Computed values

CuPt4Ca2Ge3 (#115), neutral copper-on-germanium antisite (4-fold site), 30-atom simulation cell by PBEsol => DOS within ~0.4 eV of E_F 0.457 states/eV per atom
Ni2Ca2Ge, (100) slab, approximately 9 Å thick, indexed in the ordered unit cell, with Li on the outermost Ca sites by r2SCAN => DOS within ~0.2 eV of E_F 0.646 states/eV per atom
Ni2YLaGe4 (#38), (110) facet, 7.4 Å thick layer by r²SCAN+rVV10 => DOS within ~0.2 eV of E_F 0.549 states/eV per atom
Al3RhLa3Ge2 (#157), neutral lanthanum vacancy, 27-atom simulation cell by rMGGAC => DOS within ~0.4 eV of E_F 0.340 states/eV per atom
SnInY4C2 (#187), neutral yttrium-on-indium antisite, 32-atom supercell, elemental reference states by PBEsol (remark: doubtful) => ΔE_f 0.50 eV
W2Ta3TiN6 (#156), substitutional phosphorus impurity at the nitrogen site (site 4 of 6), doped with 5.56% phosphorus by r2SCAN => cell parameter a 2.937 Å, unit-cell edge length c 17.23 Å, average distance from the dopant site to its 6 nearest neighbors 2.370 Å, change in average atomic volume 2.433 %
SnGa3Ir4Ca2 (#115) by AM05 => DOS within ~0.4 eV of E_F 0.422 states/eV per atom
ZnInScN (#63) by PBEsol => average volume per atom 16.4 Å³/atom
WMoBaO6 (#149) by MACE-MPA-0 (machine-learned potential) => average volume per atom 16.5 Å³/atom
Ni6ZrGe6 (#162) by r2SCAN => cell parameter a 5.076 Å, unit-cell edge length c 7.737 Å
calcium orthostannate (Ca2SnO4) (#55), substitutional yttrium impurity at the calcium site, substitution level 1/8 by PET-OMAD-S (machine-learned potential) => energy of substitution -0.75 eV
TlNaFr2Cl6 (#225), neutral thallium-on-francium antisite, 40-atom simulation cell by DD-PBE0 => theoretical energy of the lowest unoccupied state relative to the highest occupied state 4.505 eV
MoO3-II (P21/m), Bi substituting for Mo, 25% Bi by r2SCAN => net spin magnetisation per cell 1 μB
Sn2BaTe3 (#2), (010) facet, 7.0 Å thick layer by PBEsol => VBM depth below vacuum 5.07 eV
AgRbO2 (#15), (100) facet, 16.3 Å thick layer by r2SCAN => VBM depth below vacuum 5.32 eV
Al2CuAsSe2 (#22) by r2SCAN => bulk modulus B 73 GPa
Zr2Rh3Si (R-3m), neutral Si-on-Rh antisite, 24-atom cell by r2SCAN => DOS within ~0.4 eV of E_F 0.692 states/eV per atom
VSe5 (Cmcm) by r²SCAN+SOC => magnetic moment per atom 0.17 Bohr magnetons per atom
Co8ZrSc3 (#160), substitutional cadmium impurity at the scandium site (next to 12 Co, 1 Sc and 3 Zr), substitution level 1/9 by r2SCAN (remark: doubtful: the cells may be in different spin or electronic states, so their differences needn't come from the stated change) => average distance from the dopant site to its 16 nearest neighbors 2.882 Å
PdCoO3 (#148), neutral oxygen interstitial, 40-atom simulation cell by r2SCAN (remark: doubtful: a missing or small moment may come from starting with too little spin, or none) => DOS within ~0.4 eV of E_F 0.627 states/eV per atom
BiIO4 (#29), substitutional hydrogen impurity at the oxygen site (site 2 of 4), substitution level 1/16 by r²SCAN+rVV10 => theoretical width of the largest electronic gap close to E_F 0.848 eV, theoretical energy of the lowest unoccupied state relative to the highest occupied state 0.000 eV [experiment: undoped BiIO4 (orthorhombic, Pca21): optical gap = 3.13 eV (powder, indirect, Tauc plot, UV-vis diffuse reflectance)]
MnAl3Zn2S8 (#166) by r2SCAN => DOS within ~0.4 eV of E_F 0.132 states/eV per atom, spin polarisation near the Fermi level 99.96 %, largest local spin magnetic moment μ_spin 3.882 μB
Sn4Ni2Pd (#166), (10-11) facet, 10.6 Å thick layer by r2SCAN => ⟨d_NN⟩ 2.602 Å, slab thickness between the outermost nuclei 9.183 Å, closest atom–atom distance 2.551 Å
InCuAg4 (#123), substitutional magnesium impurity at the silver site (13-fold site), substitution level 1/16 by SevenNet-l3i5 (machine-learned potential) => energy of substitution -0.75 eV
Mo2NbTaC2 (#156), substitutional tungsten impurity at the tantalum site, substitution level 1/4 by r2SCAN => energy of substitution 1.13 eV
Rb2CrH5 (P4/mmm) by r²SCAN+rVV10 (remark: not the ground state) => largest local spin magnetic moment μ_spin 2.351 μB
IrTaHf2 (#123), substitutional platinum impurity at the iridium site, substitution level 1/8 by optB88-vdW => DOS within ~0.4 eV of E_F 0.847 states/eV per atom
Ba2LaNbO6 (C2/m), In substituting for Nb, 1 in 4 by PBEsol (remark: doubtful: the moment doesn't fit the electron count, so bands are partly filled on this k-mesh) => net spin magnetisation per cell 0.712 μB, largest local spin magnetic moment μ_spin 0.139 μB
AlAgZr2 (#123), substitutional thallium impurity at the aluminum site, substitution level 1/8 by r²SCAN+SOC => DOS within ~0.4 eV of E_F 0.734 states/eV per atom
Ag2NaAsO4 (#121), (100) facet, 7.4 Å thick layer by HSE06 => γ_surf 0.66 J m-2
potassium hexabromoiridate(IV) (K2IrBr6) (#225), (111) facet, 11.7 Å thick layer by r2SCAN => ⟨d_NN⟩ 2.705 Å, slab thickness between the outermost nuclei 8.790 Å, closest atom–atom distance 2.480 Å
AgIn5, (010) film, about 13 Å thick, with Pb for the outermost In by MS0 (remark: doubtful) => DOS within ~0.2 eV of E_F 0.438 states/eV per atom